Simulation summary

MoFeGe (space group F-43m) by r2SCAN+rVV10 -> volume 14 Å³ per atom